formula & space group & case & method & remark & result \\
\hline
InSi2SbO8 & I-4m2 & - & vdW-DF-C09 & - & volume per atom 11.1 Å3/atom \\
BiSbTe3 & - & sheet, -1.5% biaxial strain in its plane & HSE06@PBE & - & calculated minimum vertical band gap 1.459 eV \\
L12 TiPd3 & Pm-3m & - & GGA-PBE & - & average vF 2.516 10⁵ m/s \\
BiPS4 & I-4 & - & LDA & - & bulk modulus 37 GPa \\
AgAl3 & P4/mmm & (001) biaxial strain, ε∥ = -3%, ε⊥ = 0 & GGA-PBE & - & softest optical mode frequency at q = 0 (negative if unstable) 77.94 cm⁻¹ \\
Si7Ge3Sn4 & R3m & pressurized to 4.5 GPa & GGA-PBEsol & - & volume per atom 22.9 Å3/atom \\
CsTlSnF6 & P3m1 & - & GGA-PBE & doubtful & conduction-band effective mass 1.53 m_0 \\
InTe & I4/mcm & +3% equibiaxial strain in (001) & r²SCAN & without LO-TO splitting & top zone-centre optical mode 186 cm⁻¹ \\